First-principles data

When La on B's site in zinc-blende BP (F-43m) (charge +1, 1 unpaired electron, La relaxed off the site) is calculated with GGA-PBEsol (remark: rough, as its electronic state depends on the k-points; sensitive to a small gap between the defect's levels), the minimum principal value of the onsite force-constant tensor Φii of the lanthanum atom is 8.2 eV/Å², the on-site force constant of La along the intermediate principal axis is 16.8 eV/Å² and the on-site force constant of La along the stiffest direction is 21.8 eV/Å².